Computed values

Calculations on Al(CH3)Cl at Al-terminated ZrAl3(110) (D0₂₃ phase) with rev-vdW-DF2 yield a nearest surface Zr distance from adsorbate Al of 2.80 angstrom, a shortest bond between an Al atom of the adsorbate and an Al atom of the surface of 2.88 angstrom, a nearest surface Al distance from adsorbate Cl of 2.37 angstrom, a d(Al–C) in the adsorbate of 1.97 angstrom, a d(C–H) in the adsorbate of 1.10 angstrom and a d(Al–Cl) in the adsorbate of 2.40 angstrom.